Simulation summary

## R-3m Sb(0001) on P42/mnm GeO2(100)
r²SCAN+rVV10 results
remark: this method failed a lab check: work of separation
W_sep: 0.31 J/m²

## amorphous Zr0.7La0.3O1.85 on GaN
r²SCAN results
remark: a learned potential made the glass
ρ (insulator): 5.411 g/cm3
relative permittivity of the insulating film at optical frequencies: 4.270

## AlAs0.1875P0.5Sb0.3125/GaAs on GaAs(001)
HSE06 with spin–orbit coupling results
CBO (GaAs − AlAs0.1875P0.5Sb0.3125): 0.089 eV
VBO (AlAs0.1875P0.5Sb0.3125 − GaAs): -0.258 eV
calculated E_g(AlAs0.1875P0.5Sb0.3125): 1.473 eV
calculated E_g(GaAs): 1.304 eV

## GaP/AlP0.875As0.125 interface, (001) orientation, at the in-plane lattice constant of GaP
HSE06 with spin–orbit coupling results
CBO (AlP0.875As0.125 − GaP): -0.616 eV
VBO (GaP − AlP0.875As0.125): 0.472 eV
calculated E_g(GaP): 2.218 eV
calculated E_g(AlP0.875As0.125): 2.074 eV

## epitaxial Sr0.25Ba0.75O on Si(001), with 6 added O atoms
r²SCAN with dielectric-dependent hybrid r²SCAN band edges results
remark: this method failed its lab check
hole barrier height: 1.44 eV
internal photoemission threshold: 3.06 eV

## BaTi0.75Hf0.25O3/BaSnO3 interface, (001) orientation, at the in-plane lattice constant of PbZr0.5Hf0.5O3
a dielectric-dependent hybrid with spin–orbit coupling results
remark: this method failed a lab check: barrier for electrons
CBO (BaSnO3 − BaTi0.75Hf0.25O3): -0.877 eV

## Nb3Sn(110) [Pm-3n]/Au2O3(010) [Fdd2]
r²SCAN+rVV10 with HSE06 band edges results
remark: this method failed a lab check: a barrier's change between two metals on one substrate
φ_Bn: 1.41 eV
φ_Bp: 1.09 eV

## amorphous ZrO2 with a largely disordered Pd3La metal gate, with 2 O/nm² at the interface
r²SCAN results
remark: a learned potential made the glass; this method failed its lab check
effective work function (EWF): 4.141 eV

## film of SnO(001) [P4/nmm] on InP(100) [F-43m]
r²SCAN+rVV10 results
shortest nearest-neighbour distance across the interface: 2.39 Å

## I-42d ZnSnAs2(101) on I-42d CdSnP2(101), fit 3
r²SCAN+rVV10 with HSE06 band edges results
remark: not checked against measurements
VBO (ZnSnAs2 − CdSnP2): 0.45 eV
CBO (ZnSnAs2 − CdSnP2): -0.10 eV

## film of HfO2(001) [P42/nmc] on AgCuS(010) [Cmcm]
r²SCAN+rVV10 results
W_sep: 0.56 J/m²
shortest nearest-neighbour distance across the interface: 2.37 Å
interface dipole potential: 0.10 eV

## InAs(100) [F-43m] covered by CdSe(100) [F-43m], fit 3
HSE06 results
remark: this method missed its lab check
CBO (CdSe − InAs): 0.52 eV

## SbI3 bilayer
r²SCAN+rVV10 results
remark: this method failed a lab check: normal stiffness
out-of-plane interlayer stiffness: 33.2 GPa/nm

## W(110) on Y2O3(110) (bixbyite structure)
r²SCAN+rVV10 results
interlayer distance at the interface: 2.29 Å

## BiOBr on SnSe2
r²SCAN+rVV10 with HSE06 band edges results
CBO (BiOBr − SnSe2): 0.202 eV

## film of V3B2(100) [P4/mbm] on Bi2Te3(0001) [R-3m]
r²SCAN+rVV10 results
remark: this method failed a lab check: work of separation
W_sep: 2.01 J/m²

## Ga2AsP(001) [P-4m2] [zincblende (100)] covered by ZnSiAs2(100) [I-42d], fit 4
r²SCAN+rVV10 with dielectric-dependent hybrid r²SCAN band edges results
remark: not checked against measurements
VBO (ZnSiAs2 − Ga2AsP): 0.07 eV
CBO (ZnSiAs2 − Ga2AsP): 0.00 eV

## Pt(111)/1L-SnSe2 junction
r²SCAN+rVV10 results
unrelaxed work of separation W_sep: 1.850 J/m²
equilibrium interlayer distance d_eq: 2.161 Å
work function Φ of the contact: 5.822 eV
vacuum level shift on adding the 2D layer: -0.750 eV

## film of CaSi on Si(001), with S segregation
r²SCAN with HSE06 band edges results
remark: this method failed its lab check
φ_Bn: 0.63 eV
φ_Bp: 0.49 eV

## amorphous ZrO2 with a crystalline MoTiC2 metal gate, with 4.5 O/nm² at the interface
r²SCAN results
remark: a learned potential made the glass
metal work function after separation from the dielectric: 5.232 eV

## I41/amd TiO2(112) on I41/a CaWO4(001)
r²SCAN+rVV10 with HSE06 band edges results
VBO (TiO2 − CaWO4): 0.86 eV
CBO (TiO2 − CaWO4): -1.13 eV

## TaIr3 on GaSb(001)
r²SCAN results
interfacial energy σ: 1.25 J/m²

## Fm-3m Ir(111) on P42/nmc HfO2(101)
r²SCAN+rVV10 results
shortest nearest-neighbour distance across the interface: 2.09 Å
interface dipole potential: 0.52 eV

## Co3O4(110) [Fd-3m] covered by MgAl2O4(110) [Fd-3m]
r²SCAN+rVV10 with HSE06 band edges results
VBO (MgAl2O4 − Co3O4): -1.82 eV
CBO (MgAl2O4 − Co3O4): 2.25 eV